Q: What does TASK give for a V_Ge center in the near-interface region of SiO2-on-Si0.5Ge0.5(001) with Si0.5Ge0.5 strained in plane to Si (3.3 Å into the Si0.5Ge0.5 from interface 2, at a site bonded to 2 Ge + 2 Si) (remark: one site in one model; one charge is only metastable; not converged with the cell's size; the same calculation in HSE06 missed its lab check)?
A: The transition level above valence band of Si0.5Ge0.5 (+1/0) is -0.19 eV.

Task: estimate the HISS result for a near-interface V_Ge for HfO2/SiO2 on Si0.5Ge0.5(001) with the in-plane lattice constant of Si (1.7 Å into the Si0.5Ge0.5 from interface 1, the upper (001) face of Si0.5Ge0.5 against SiO2, at a site bonded to 4 Si) (remark: one site in one model; one charge is only metastable; a nearby site is lower; a lower state of another sort isn't counted; includes a wider rearrangement of the stack; not converged with the cell's size; the same calculation in HSE06 missed its lab check).
Answer: transition level above valence band of Si0.5Ge0.5 (-1/-2) 1.00 eV